Computed values

When HCl adsorbate on bixbyite Y2O3(111) bearing 3.1 bridging F per nm² from fluorination (molecularly adsorbed at 0.52 per nm²) is calculated with r2SCAN+rVV10 (remark: at best metastable, as a reacted form is lower in r2SCAN+rVV10), the shortest Cl_ads–Y_surf bond distance is 3.26 Å and the largest Cl-H bond length change upon adsorption is 0.009 Å.